DFT results

At the transition-state theory on ωB97M-V//r2SCAN+rVV10 level, HfCl4 adsorbed on a full inhibitor layer of trimethoxy(propyl)silane (bound by Si(nPr)(OMe)3 + H* → SiC5H13O2* + CH4O; 1.6 per nm²), less one molecule per cell, on a-Ta2O5 slab with 4.7 surface OH per nm² (1.27 nm² supercell, gas pressure 10 Pa) (remark: not checked against measurements; one patch of a glass that a learned potential made; the slab has a lower form; with estimated vibrations) shows a log10 of the equilibrium fractional coverage by the intact molecule, ignoring reactions (250 °C) of 0.0. According to DD-RSH-CAM, the As interstitial in HfZrO4 in P-1, #2 (alloy with an ordered atomic arrangement) (remark: a lower state may be missing; an unsure finite-size correction; this method missed its lab check) has a transition level above valence band (+5/+3) of 2.00 eV and a transition level below conduction band (+5/+3) of 4.51 eV. According to transition-state theory on rev-vdW-DF2//r2SCAN+rVV10, tricarbonyl(1,3-cyclohexadiene)ruthenium adsorbed on a full inhibitor layer of pyridine (bound by pyridine → C5H4N* + ½ H2; 4.5 per nm²) on clean TiN (100) facet (1.78 nm² supercell, gas pressure 10 Pa) (remark: not checked against measurements; its electronic state is in doubt; with estimated vibrations) has a log10 of the equilibrium fractional coverage by the intact molecule, ignoring reactions (250 °C) of -10.6. According to r2SCAN on HSE06 geometries, a La-for-Hf substitution in monoclinic HfO2 in P2_1/c, #14 (charge +1, spin 1, about C1 symmetry, nucleus: O with 2 Hf at 2.04 to 2.22 Å, 1 O at 2.29 Å and 1 La at 2.34 Å, with the most spin, mean of 2 alike) (remark: a lower, rearranged state exists; in a test radical the isotropic part was over 25% off the all-electron value) has an isotropic ¹⁷O hyperfine coupling a of -39.3 MHz and an axial ¹⁷O hyperfine coupling b (A∥ = a + 2b) of -37.6 MHz. At the r2SCAN+rVV10 level, a full inhibitor layer of methanesulfonic acid (bound by MeSO3H → CH3SO3* + ½ H2) on bare Ru(0001) (1.57 nm² cell, 5.7 molecules per nm²) shows a diameter of the widest opening once the most weakly held molecule is removed of 2.5 Å, a fraction of the surface covered by the molecules' van der Waals spheres of 0.99, a diameter of the widest opening of 0.2 Å and a mean height of the molecules' top atoms above the surface of 4.8 Å. At the HSE06 on r2SCAN geometries level, an O atom (bonded to 1 In, 2 Ga and 1 Zn at 1.84 to 2.43 Å) in a-InGaZnO4 cooled at a rate of 3 × 10¹² K/s (pristine, quenched model 4) (remark: such values missed their lab check; a learned potential made the glass) shows a quadrupole coupling C_Q of ¹⁷O of 3.69 MHz. According to RPBE, a single Ru atom adsorbed on W(110) (remark: the same calculation in r2SCAN+rVV10 missed its lab check on barriers) has a hopping diffusion barrier in the easiest direction of 0.814 eV. According to r2SCAN meta-GGA, interstitial H in amorphous Ga-Zn oxide (Ga:Zn = 1:2) (charge -1, with H bonded to Zn at 1.59 Å, Zn at 1.68 Å, and 2.43 Å from the nearest O) (remark: a learned potential made the glass; this method's wavenumbers just missed their lab check) has a highest harmonic wavenumber of H of 1800 cm-1 and a Bader charge of H of -0.42 e.